According to r2SCAN, P on B's site in cubic BAs (F-43m) (neutral) (remark: rough, as its electronic state depends on the k-points) has a displacement of P from the lattice site of 0.10 Å.